Simulation summary

Task: estimate the GGA-PBEsol result for the (010) surface of CaNiAl in Pbcm (11.2 Å film).
Answer: density of states within about 0.2 eV of the Fermi level 0.582 states/eV per atom